Calculated properties

r²SCAN predicts that rhombohedral Ti5Hg2C3 (R-3m, rhombohedral) has a mean atomic volume of 13.8 Å³/atom. r2SCAN+rVV10 predicts that hexagonal CsHg(NO3)Cl2 (P63/mmc, hexagonal) (remark: or more) has a highest hole effective mass in any crystal direction of 50 m0.